Compound & Space group & Theory & Calculated Vickers hardness (empirical relation) [GPa] & Polycrystalline P-wave velocity [km s⁻¹] & Transverse sound velocity v$_t$ of the polycrystalline aggregate [km s⁻¹] & Debye temperature derived from elastic moduli [K] & observed \\
\hline
InN & F-43m & r2SCAN+rVV10 & 8.029 & 5.569 & 2.781 & 372.1 & InN (P63mc): Debye temperature = 660 K (298 K); InN (wurtzite, P63mc): Knoop hardness = 1140 kgf/mm² \\